At the optB86b-vdW on r2SCAN geometries level, interstitial Pt in Ta4N5 (I4/m) (remark: not checked against measurements) shows a solution energy (against bulk Pt) of 4.41 eV.

At the optB86b-vdW on r2SCAN geometries level, Au on C's site in W2C (P-31m) (the lowest of the inequivalent sites, rich limits set by the pure elements or spontaneous vacancies, ignoring other compounds) (remark: not checked against measurements) shows a solution energy (W-rich, Au from bulk Au) of 5.66 eV and a solution energy (C-rich, Au from bulk Au) of 5.82 eV.

At the PBEsol on r2SCAN geometries level, an extra Rh atom in ordinary-density amorphous SiO2 built by bond switching (charge state 0, ground-state site in each structural model, averaged over models) (remark: not checked against measurements; the glass is a bond-switching model) shows a solution energy (against bulk Rh) of 4.25 eV and a solution energy (against a free Rh atom) of -2.43 eV.

At the r2SCAN level, Bi interstitial in a-Ta50N32O18 (largest-void insertion with ionic relaxation, mean of the per-site values) (remark: not checked against measurements; a learned potential made the glass) shows a solution energy (against bulk Bi) of 2.08 eV.

According to PBEsol on r2SCAN geometries, an extra B atom in amorphous TaC (relaxed from the largest voids, mean over sites) (remark: not checked against measurements; a learned potential made the glass; the glass settled further at some sites) has a solution energy (against bulk B) of -0.01 eV.

According to r2SCAN, the bound P–vacancy pair, with the vacancy on the Si site, in Mo3Si (Pm-3n, No. 223) (P neighboring 12 Mo, incl. Si vacancy formation, μ_P from P2(g), μ_Si from pure Si) (remark: not checked against measurements) has a solution energy (without zero-point energy) of -0.37 eV and a solution energy (with zero-point energy) of -0.35 eV.

At the RPBE on r2SCAN geometries level, Sn at the Ru position (SnRu) in Al3Ru2 (I4/mmm, No. 139) (remark: not checked against measurements) shows a solution energy (against bulk Sn and bulk Ru) of 2.71 eV.

According to RPBE on r2SCAN geometries, Be on C's site in Ti2CN (I41/amd) (an ordered alloy) (remark: not checked against measurements) has a solution energy (against bulk Be and diamond) of 3.00 eV.